Calculated properties

GGA-PBEsol predicts that WSi2 (C11b) (211) twin boundary with Al on W sites (solute coverage of one atom per 0.85 nm²) (remark: not checked against measurements) has a solute-induced change in the work of separation per solute atom in the Rice-Wang model, lowest-energy site on either fracture surface (negative = embrittling) of -2.01 eV.

RPBE+D4 gives C-doped Ru(0001)/bilayer graphene coincidence interface (one solute per 0.82 nm² of interface, 13:16 surface-cell match, rotation angle 13.9°, graphene under -1% and -1% in-plane strain) (remark: the same calculation in r2SCAN missed its lab check; an idealized interface, with no sites tried inside the graphene) a change in ideal work of separation per segregant atom, Rice-Wang thermodynamic model, segregant on the Ru fracture surface (negative if embrittling) of -1.04 eV.

RPBE predicts that boron at the Σ5 (310)[001] symmetric tilt grain boundary in bcc molybdenum (solute coverage of one atom per 0.78 nm²) (remark: only its sign in r2SCAN was checked against measurements) has a solute-induced change in the work of separation per solute atom in the Rice-Wang model, lowest-energy site on either fracture surface (negative = embrittling) of 0.46 eV.

GGA-PBEsol predicts that S at the Σ3 (111)[1-10] symmetric tilt grain boundary in fcc Rh (one solute atom per 0.75 nm²) (remark: only its sign in r2SCAN was checked against measurements) has a Rice-Wang change in cleavage work per impurity atom (negative when embrittling), impurity left in place on cleavage of -1.89 eV.

GGA-PBEsol gives C at the coincidence interface of Cu(111) with Ti-terminated TiN(111) (one solute atom per 0.66 nm², matched at 4:3 surface cells, rotated by 30°, TiN strained by -2.4% and -2.4%) (remark: the same calculation in r2SCAN missed its lab check; an idealized interface, with no sites tried inside the TiN; the conductor would break within itself first) a change in ideal work of separation per segregant atom, Rice-Wang thermodynamic model, segregant on the Cu fracture surface (negative if embrittling) of 1.92 eV.

GGA-PBEsol predicts that F-doped Σ3 (111)[1-10] symmetric tilt grain boundary of fcc Ir (solute coverage of one atom per 0.77 nm²) (remark: only its sign in r2SCAN was checked against measurements) has a Rice-Wang change in cleavage work per impurity atom (negative when embrittling), impurity left in place on cleavage of -2.55 eV.

r²SCAN gives P at the (11-23)[1-100] symmetric tilt grain boundary of hcp Ru (solute coverage of one atom per 0.83 nm²) (remark: only its sign was checked against measurements; the host has moments that may be an artifact) a solute-induced change in the work of separation per solute atom in the Rice-Wang model, lowest-energy site on either fracture surface (negative = embrittling) of -1.62 eV and a change in ideal work of separation per area, solute in its most stable free-surface site on either side of -0.31 J m-2.

RPBE predicts that Se solute at the Σ5(210)[001] STGB in fcc Cu (solute coverage of one atom per 0.86 nm²) (remark: only its sign in r2SCAN was checked against measurements) has a Rice-Wang change in cleavage work per impurity atom (negative when embrittling), impurity left in place on cleavage of -1.42 eV.

r²SCAN gives interfacial Ni in the Ru(0001)/β-Si3N4(0001) coincidence-lattice supercell (interfacial solute density of one atom per 1.58 nm², 25:3 surface cells in coincidence at 30°, Si3N4 side strained by 2.6% and 2.6%) (remark: this method missed its lab check; an idealized interface, with no sites tried inside the Si3N4) a change in ideal work of separation per segregant atom, Rice-Wang thermodynamic model, segregant on the Ru fracture surface (negative if embrittling) of 0.41 eV and a change in the Griffith work of interfacial separation due to the solute (solute on the Ru fracture surface) of 0.04 J m-2.

r²SCAN gives B at the Mo(110)/TaN(0001) coincidence interface with Ta-terminated WC-type TaN (interfacial solute density of one atom per 1.05 nm², 15:14 surface cells in coincidence at 0.4°, TaN side strained by 1.4% and -0.7%) (remark: this method missed its lab check; an idealized interface, with no sites tried inside the TaN; the host has moments that may be an artifact) a change in ideal work of separation per segregant atom, Rice-Wang thermodynamic model, segregant on the Mo fracture surface (negative if embrittling) of 0.25 eV and a change in the Griffith work of interfacial separation due to the solute (solute on the Mo fracture surface) of 0.04 J m-2.

RPBE predicts that interstitial B at the coincidence interface of C54 TiSi2(001) with Ta-terminated WC-type TaN(0001) (solute density one per 1.38 nm², 7:19 coincidence cell, 4.2° rotation, TaN strained by -1.2% and -1.8%, cell setting with a shortest and c longest) (remark: the same calculation in r2SCAN missed its lab check; an idealized interface, with no sites tried inside the TaN; the conductor would break within itself first) has a Δ(2γ_int) per solute atom in the Rice-Wang model, solute on the TiSi2 fracture surface (negative = embrittling) of 0.03 eV.

GGA-PBEsol gives the Cu(111)/bcc Ta(110) CSL heterointerface containing W (one impurity atom per 0.78 nm², near-coincidence match of 14:10 surface cells, in-plane rotation 10.2°, misfit accommodated by straining the tantalum 3.1% and -2.7%) (remark: the same calculation in r2SCAN missed its lab check; an idealized interface, with no sites tried inside the Ta; the conductor would break within itself first) a change in ideal work of separation per segregant atom, Rice-Wang thermodynamic model, segregant on the Cu fracture surface (negative if embrittling) of 1.00 eV.

RPBE gives interstitial N at the coincidence interface of Al-terminated θ-CuAl2(001) with TiN(001) (interfacial solute density of one atom per 0.72 nm², 1:4 surface cells in coincidence at 0°, TiN side strained by 0.3% and 0.3%) (remark: the same calculation in r2SCAN missed its lab check; an idealized interface, with no sites tried inside the TiN) a Δ(2γ_int) per solute atom in the Rice-Wang model, solute on the CuAl2 fracture surface (negative = embrittling) of -0.18 eV.

GGA-PBEsol predicts that Sb in place of Si at the Σ3 (112)[1-10] symmetric tilt boundary of CaF2-structure CoSi2 (solute coverage of one atom per 1.04 nm²) (remark: not checked against measurements; the fracture surfaces are metastable) has a solute-induced change in the work of separation per solute atom in the Rice-Wang model, lowest-energy site on either fracture surface (negative = embrittling) of -1.57 eV.

GGA-PBEsol predicts that Co at the Ru(0001)/N-terminated WC-type TaN(0001) coincidence interface (interfacial solute density of one atom per 1.01 nm², 16:13 surface cells in coincidence at 13.9°, TaN side strained by 2.2% and 2.2%) (remark: the same calculation in r2SCAN missed its lab check; an idealized interface, with no sites tried inside the TaN; the fracture surfaces are metastable) has a change in ideal work of separation per segregant atom, Rice-Wang thermodynamic model, segregant on the Ru fracture surface (negative if embrittling) of 0.12 eV.

GGA-PBEsol predicts that P on the Al sublattice at the Σ7 (321)[-111] symmetric tilt GB of CsCl-ordered RuAl (solute coverage of one atom per 1.00 nm²) (remark: not checked against measurements) has a solute-induced change in the work of separation per solute atom in the Rice-Wang model, lowest-energy site on either fracture surface (negative = embrittling) of -0.12 eV.

GGA-PBEsol predicts that Co at the Cu(111)/α-quartz SiO2(0001) coincidence interface with O-terminated SiO2 (interfacial solute density of one atom per 0.66 nm², 4:1 surface cells in coincidence at 0°, SiO2 side strained by 2.8% and 2.8%) (remark: the same calculation in r2SCAN missed its lab check; an idealized interface, with no sites tried inside the SiO2; the conductor would break within itself first; the bare oxygen-rich face may have a lower form) has a change in ideal work of separation per segregant atom, Rice-Wang thermodynamic model, segregant on the Cu fracture surface (negative if embrittling) of -0.20 eV.

GGA-PBEsol predicts that Ru on a Ni site at the Σ9 (221)[1-10] symmetric tilt grain boundary of CsCl-structured NiAl (solute coverage of one atom per 0.74 nm²) (remark: not checked against measurements; the cut leaves faces that lie above the crystal's plain ones) has a solute-induced change in the work of separation per solute atom in the Rice-Wang model, lowest-energy site on either fracture surface (negative = embrittling) of -0.11 eV.

GGA-PBEsol predicts that Si-segregated Mo(001)/TiN(001) coincidence interface (interfacial solute density of one atom per 0.79 nm², 8:9 surface cells in coincidence at 45°, TiN side strained by -0.7% and -0.7%) (remark: the same calculation in r2SCAN missed its lab check; an idealized interface, with no sites tried inside the TiN) has a change in ideal work of separation per segregant atom, Rice-Wang thermodynamic model, segregant on the Mo fracture surface (negative if embrittling) of -0.04 eV.

RPBE gives B at the coincidence interface of Mo(110) with N-terminated wurtzite AlN(000-1) (one solute atom per 0.84 nm², matched at 6:5 surface cells, rotated by 19.5°, AlN strained by 1.4% and -0.6%) (remark: the same calculation in r2SCAN missed its lab check; an idealized interface, with no sites tried inside the AlN) a change in ideal work of separation per segregant atom, Rice-Wang thermodynamic model, segregant on the Mo fracture surface (negative if embrittling) of 0.20 eV.

RPBE gives interstitial N segregated to the IrAl(110)/WC-structured TaN(0001) interface with Ta termination of the TaN (interfacial solute density of one atom per 1.14 nm², 9:16 surface cells in coincidence at 5.9°, TaN side strained by -0.4% and -4.2%) (remark: the same calculation in r2SCAN missed its lab check; an idealized interface, with no sites tried inside the TaN; the conductor would break within itself first) a Δ(2γ_int) per solute atom in the Rice-Wang model, solute on the IrAl fracture surface (negative = embrittling) of 0.74 eV.

r²SCAN predicts that Cl on the Rh site at the coincidence interface between RhAl(110) and O-terminated α-quartz SiO2(0001) (interfacial solute density of one atom per 1.25 nm², 10:6 surface cells in coincidence at 0°, SiO2 side strained by 0.9% and -1.1%) (remark: this method missed its lab check; an idealized interface, with no sites tried inside the SiO2; the partner has distorted; a lower, rearranged form isn't counted; the conductor would break within itself first; the fracture surfaces are metastable; the bare oxygen-rich face may have a lower form) has a Δ(2γ_int) per solute atom in the Rice-Wang model, solute on the RhAl fracture surface (negative = embrittling) of 0.65 eV and a change in work of separation per unit area, solute on the RhAl fracture surface of 0.08 J m-2.

RPBE predicts that C at the Cu(111)/Ru(0001) coincidence interface (one impurity atom per 0.72 nm², near-coincidence match of 13:12 surface cells, in-plane rotation 16.1°, misfit accommodated by straining the ruthenium -2.7% and -2.7%) (remark: the same calculation in r2SCAN missed its lab check; an idealized interface, with no sites tried inside the Ru; the conductor would break within itself first) has a change in ideal work of separation per segregant atom, Rice-Wang thermodynamic model, segregant on the Cu fracture surface (negative if embrittling) of 1.82 eV.

GGA-PBEsol gives Mn substituting for Co at the coincidence interface of Si-terminated CoSi2(111) with β-Si3N4(0001) (interfacial solute density of one atom per 0.49 nm², 4:1 surface cells in coincidence at 0°, Si3N4 side strained by -1.2% and -1.2%) (remark: the same calculation in r2SCAN missed its lab check; an idealized interface, with no sites tried inside the Si3N4; the fracture surfaces are metastable) a Δ(2γ_int) per solute atom in the Rice-Wang model, solute on the CoSi2 fracture surface (negative = embrittling) of 0.39 eV.